Computed values

Within PET-OMAD-S (machine-learned potential), the (110) surface plane of Ru2ZnSi (P4/mmm) (6.2 Å film) is found to have a surface energy of 1.98 J m⁻².
Within LDA, the (11-20) surface plane of hexagonal close-packed iridium (6.9 Å film) (remark: doubtful: it includes the strain energy of another functional's geometry) is found to have a surface energy of 3.61 J m⁻².